First-principles data

Q: What does r²SCAN + spin-orbit coupling give for Fe3Mg2Sn [R-3m]?
A: The magnetocrystalline anisotropy K is -1.91 MJ/m³ and the magnetocrystalline energy is -0.39 meV per magnetic atom.

Task: estimate the r2SCAN result for amorphous tungsten-tantalum (64 at.% W and 36 at.% Ta) (remark: a learned potential made the glass; the density missed its lab check).
Answer: E-modulus 170.988 GPa

Task: estimate the r2SCAN result for Ac2AgIrO8 [P-1].
Answer: magnitude of CQ(Ir) 318 MHz and highest Ir NQR frequency 168 MHz

Q: What does r2SCAN give for Ag5AuSn2 [Pbam]?
A: The EFG tensor eigenvalue Vzz for Au is -2.90 ×10²¹ V/m², the quadrupole asymmetry parameter for gold is 0.98, the magnitude of CQ(Au) is 38.3 MHz and the highest Au NQR frequency is 22.0 MHz.